First-principles data

formula, symmetry, case, theory, remark, result
MgGa₂TeSe₃, No. 1, -, MS1, -, hole eff. mass (directional harmonic avg.) 0.440 m₀; mixing energy relative to MgGa₂Te₄ and MgGa₂Se₄ in the I4̄ structure 9.434 meV/atom
BaB₂HfO₆, No. 148, uniaxial [112̄0] strain of +1%, M05-2X, -, calculated E_g (direct) 9.843 eV
InGe₂, No. 12, -, HISS, -, electronic DOS in a window of about ±0.4 eV centered on the Fermi energy 0.382 states/eV per atom
NbNiSn, F-43m, at 1.5 GPa, DFT (LDA), -, lowest zone-centre optic mode frequency (negative when imaginary) 202.9 1/cm
Ti₂Ru, No. 123, -, DFT (r2SCAN), -, room-temperature resistivity 45.0 μΩ cm
Fe₃Al₂Pb, No. 164, -, LDA (VWN), -, calculated energy band gap 0.00 eV
Y₆AlGaN₂, No. 225, -, optB86b-vdW, -, calculated energy band gap 0.00 eV
L12 TaCo₃, No. 221, ε_biax = +0.8% in the (111) plane, EAM (force field), -, lowest zone-centre optic mode frequency (negative when imaginary) 152.4 1/cm
Pt₅Pd, No. 65, -, DFT (LDA), doubtful: it includes the strain energy of another functional's geometry, formation enthalpy -0.01 eV atom⁻¹
Cd₃Se₂Te, No. 44, -, B3LYP, -, calculated E_g (direct) 1.374 eV
In₃GaP₃Sb, No. 160, uniaxial [11̄00] strain of -1.5%, PBE0, -, "calculated E_g (direct) 1.303 eV; E_strain 1.813 meV/atom; σ (uniaxial, tension positive) -1.458 GPa"
MoBiAs, No. 36, -, DFT-PBEsol, without LO-TO splitting, highest-frequency Γ mode without LO–TO splitting 261 1/cm
TiPtPd, No. 129, -, SG4, -, formation enthalpy -0.73 eV atom⁻¹
MgSeO₄ (magnesium selenate), No. 82, "(001) in-plane biaxial strain of +1.5%, no out-of-plane cell relaxation", DFT (r2SCAN), without LO-TO splitting, highest-frequency Γ mode without LO–TO splitting 919 1/cm
AgNaSn₂Cl₆, No. 146, -, DFT-PBEsol, -, formation enthalpy -1.08 eV atom⁻¹
Ba₂WO₄, No. 139, -, DFT (r2SCAN), -, elastic constant C33 196.7 GPa; elastic constant C44 41.93 GPa; ν_VRH 0.304; polycrystalline longitudinal sound velocity 5.217 km/s; aggregate shear-wave velocity V_S 2.770 km/s; elastic Debye temperature θ_D 369.5 K